DFT results

Pb2HfSnO6 (R3m, #160); MACE-MPA-0 (machine-learned potential); cell volume per atom 14.5 Å^3/atom